Si(111):H (1 H on each outermost Si), one impact of a neutral 25 eV Ar atom, incident along the normal, on a line that passes 1.72 Å from H 1.5 Å above the top and 1.72 Å from Si at the top, slab at 0 K, depths below the host's highest atom, negative above it; r2SCAN molecular dynamics (remark: one trajectory, not a mean); kinetic energy of the slab (at 1.2 fs) 0.00 eV; kinetic energy of the slab (at 7.1 fs) 0.00 eV; kinetic energy of the slab (at 13 fs) 0.04 eV; kinetic energy of the slab (at 19 fs) 0.30 eV; kinetic energy of the slab (at 25.1 fs) 0.37 eV; kinetic energy of the slab (at 31.4 fs) 0.64 eV
Cl-covered W(110) (7.1 Cl nm⁻², added to the bare surface), one impact of a neutral 25 eV Ar atom, incident along the normal, on a line that passes 1.48 Å from Cl 1.9 Å above the top and 0.57 Å from W at the top, slab at 0 K, depths below the host's highest atom, negative above it; r2SCAN molecular dynamics (remark: one trajectory, not a mean); kinetic energy of the slab (at 1.2 fs) 0.00 eV; kinetic energy of the slab (at 7.1 fs) 0.00 eV; kinetic energy of the slab (at 13 fs) 0.01 eV; kinetic energy of the slab (at 19.2 fs) 0.23 eV; kinetic energy of the slab (at 26 fs) 2.22 eV; kinetic energy of the slab (at 34.1 fs) 6.06 eV